{"formula": "ordered Mg0.25Zn0.75Te", "sg": "Cm", "xc": "PBE+D3(BJ)", "m_e* [m0]": 0.10}